DFT results

Cd$_2$CoO$_6$Te in P2$_1$/c was studied in r2SCAN, where its largest atomic moment equals 2.56 μB, its magnetisation equals 0.00 T and its lead of parallel spins over the best other order equals -4 meV per magnetic atom. Within r²SCAN+U+rVV10, Cu2B2O5 in C2/m is found to have a largest atomic moment of 0.74 μB, a magnetisation of 0.00 T and a lead of parallel spins over the best other order of -15 meV per magnetic atom. Within r2SCAN, CuGa$_3$Ge$_6$Lu$_6$Ni$_2$Y$_6$ in Pm (remark: the magnetic order is undecided) is found to have a largest atomic moment of 0.10 μB, a magnetisation of 0.03 T and a size of the spin polarisation at Fermi level of 19 %. Within r²SCAN+rVV10, Ta4Se9 in P3m1 (remark: the magnetic order is undecided) is found to have a largest atomic moment of 0.12 μB, a magnetisation of 0.02 T and a size of the spin polarisation at Fermi level of 35 %. Within r2SCAN, O$_4$SiV$_2$ in Fd$\bar{3}$m is found to have a largest atomic moment of 2.05 μB, a magnetisation of 0.00 T and a lead of parallel spins over the best other order of -445 meV per magnetic atom. Ba$_2$O$_3$Y in P4/nmm was studied in r²SCAN+rVV10 (remark: the magnetic order is undecided), where its largest atomic moment equals 0.08 μB, its magnetisation equals 0.07 T and its size of the spin polarisation at Fermi level equals 58 %. MgNiMn2O6 in R-3 was studied in r²SCAN+U, where its largest atomic moment equals 2.62 μB, its magnetisation equals 0.49 T and its lead of parallel spins over the best other order equals -40 meV per magnetic atom. Al$_2$Cu$_7$O$_{10}$ in P$\bar{1}$ was studied in r²SCAN+U+rVV10 (remark: the magnetic order is undecided), where its largest atomic moment equals 0.66 μB, its magnetisation equals 0.06 T and its lead of parallel spins over the best other order equals -35 meV per magnetic atom. Within r²SCAN+rVV10, Ba$_3$PtSe in P3m1 (remark: the magnetic order is undecided) is found to have a largest atomic moment of 0.04 μB, a magnetisation of 0.01 T and a size of the spin polarisation at Fermi level of 31 %. Within r2SCAN, tetragonal intermetallic CePd4Al8 in I4/mmm (remark: the magnetic order is undecided) is found to have a largest atomic moment of 0.96 μB, a magnetisation of 0.00 T and a size of the spin polarisation at Fermi level of 0.00 %. MoSb$_2$Sc$_3$Y$_3$ in P$\bar{6}$2m was studied in r2SCAN, where its largest atomic moment equals 0.08 μB, its magnetisation equals 0.01 T and its size of the spin polarisation at Fermi level equals 10 %. Within r2SCAN, Ce3CmO8 in Pm-3m is found to have a largest atomic moment of 5.81 μB, a magnetisation of 0.00 T and a lead of parallel spins over the best other order of -7 meV per magnetic atom. Within r²SCAN+rVV10, Ac$_2$CoSi in R3m (remark: the magnetic order is undecided) is found to have a largest atomic moment of 0.95 μB, a magnetisation of 0.06 T, a size of the spin polarisation at Fermi level of 42 % and a lead of parallel spins over the best other order of 1 meV per magnetic atom. CuHNi$_3$ in Pm$\bar{3}$m was studied in r2SCAN, where its largest atomic moment equals 0.41 μB, its magnetisation equals 0.30 T, its size of the spin polarisation at Fermi level equals 56 % and its lead of parallel spins over the best other order equals 23 meV per magnetic atom. BCo$_{16}$Fe$_8$Sn$_7$ in Fm$\bar{3}$m was studied in r2SCAN, where its largest atomic moment equals 3.19 μB, its magnetisation equals 1.34 T, its size of the spin polarisation at Fermi level equals 100 % and its lead of parallel spins over the best other order equals 110 meV per magnetic atom. Within r2SCAN, O$_{10}$Ru$_3$Sr$_2$ in P1 (remark: the magnetic order is undecided) is found to have a largest atomic moment of 1.41 μB, a magnetisation of 0.10 T and a lead of parallel spins over the best other order of -119.4 meV per magnetic atom.